Computed values

HSE06 run on w-aluminum nitride, vacancy–Ga complex (VAl–GaAl), charge 0, spin 3/2, about Cs symmetry, nucleus: Al with 4 N at 1.86 to 1.89 Å, 3.76 Å from the atom with the most spin, mean of 2 alike (remark: the isotropic part lacks core polarization) finished: isotropic ²⁷Al hyperfine coupling a = -8.28 MHz, axial ²⁷Al hyperfine coupling b (A∥ = a + 2b) = 0.44 MHz
PBEsol on HSE06 geometries run on alpha-alumina, Si–Hf complex (SiAl–HfAl), charge +1, spin 1/2, about C3 symmetry, nucleus: Al with 6 O at 1.81 to 2.01 Å, 3.8 Å from the atom with the most spin, mean of 3 alike (remark: this charge is never the stable one; the isotropic part lacks core polarization) finished: isotropic ²⁷Al hyperfine coupling a = 12.4 MHz, axial ²⁷Al hyperfine coupling b (A∥ = a + 2b) = 0.94 MHz